DFT results

ZnInAsSe (R3m) | r2SCAN with the gap of HSE06, with independent particles | largest principal refractive index in the long-wavelength limit 2.93 | single-oscillator energy E0 3.4 eV
Pb2ZrTiO6 (P4mm) | r2SCAN with the gap of HSE06, with independent particles | largest principal refractive index in the long-wavelength limit 2.36 | single-oscillator energy E0 7.2 eV
NaTaN2 (Fd-3m) | r2SCAN with the gap of HSE06, with independent particles | largest principal refractive index in the long-wavelength limit 3.05 | single-oscillator energy E0 3.3 eV
K5Na3Ta5Nb3O24 (P1) | r2SCAN with the gap of HSE06, with independent particles | largest principal refractive index in the long-wavelength limit 2.12 | single-oscillator energy E0 7.6 eV